Simulation summary

[r²SCAN+rVV10] orthorhombic (Pca2_1) Hf0.5Zr0.5O2(111) ferroelectric capacitor with Ru(0001) electrodes at zero bias, 6 cation planes thick, ordered alloy, hcp Ru strained to fit the film, abrupt single-domain model, polarization counted from cubic fluorite, with 1/2 O removed for each outermost cation at its top interface, polarized away from the top interface, at the interface that the polarization points away from (remark: not checked against measurements): areal density of contacts from the film's O to the electrode's Ru = 6.6 per nm², shortest length of contacts from the film's O to the electrode's Ru = 2.08 Å, mean length of contacts from the film's O to the electrode's Ru = 2.20 Å, areal density of contacts from the film's Zr to the electrode's Ru = 19.9 per nm², shortest length of contacts from the film's Zr to the electrode's Ru = 2.75 Å, mean length of contacts from the film's Zr to the electrode's Ru = 3.29 Å